| Crystal | System | Method | Remark | Initial-state oxygen 1s core-electron binding energy minus its mean value in the film without defects [eV] | ΔE_B(O 1s, initial state) with respect to the same site in the defect-free cell [eV] |
|---|---|---|---|---|---|
| amorphous InGaZnO4 of low density (4.75 g/cm³) | O atom (bonded to 2 In and 1 Zn; 2.99 Å from the defect) at an O vacancy holding one H (charge -1; as H on metal; the missing O was bonded to 2 In and 1 Ga; nearest metals Ga at 1.8 Å, In at 2.2 Å, Zn at 2.7 Å, Ga at 3.0 Å and In at 3.2 Å) | r²SCAN | not checked against measurements; a learned potential made the glass; it may ionize in a larger cell; metals trap two of the electrons, and in HSE06 such forms are almost never as stable as charge +1; without the cell's charged background, about 0.2 eV higher per unit of positive charge; with the core hole its sign may differ | -0.51 | 0.07 |